* ordered SnS0.5Se1.5 (space group No. 8), ultrathin sheet, 1-layer: HSE06@PBE theoretical E_g (direct) 1.630 eV
* beta-Sn3N4 (space group P63/m), (0001) surface, 5.2 Å film: DFT-PBE E_vac − E_CBM 5.55 eV
* Al2ZnMg2Si3N8 (space group No. 6): SevenNet-l3i5 (machine-learned potential) volume per atom 10.8 Å3/atom
* WNbSe4 (space group No. 187): vdW-DF-cx D(E) averaged from about 0.4 eV below to about 0.4 eV above E_F 0.405 states/eV per atom
* AlIn4P3As2(11-20) (space group No. 160), 4.2 Å thick: DFT-PBE (remark: doubtful: it includes the strain energy of another functional's geometry) surface formation energy 0.44 J/m2
* Li2NbBiO6 (space group R-3), Sn substituting for Bi, 1 in 4: MACE-MPA-0 (machine-learned potential) substitutional energy -1.41 eV
* Ni3Pd2 (space group No. 71): MACE-MPA-0 (machine-learned potential) ΔH_f 0.05 eV/atom
* IrZr2(101) (space group No. 140), 4.3 Å thick: DFT-PBEsol surface formation energy 1.91 J/m2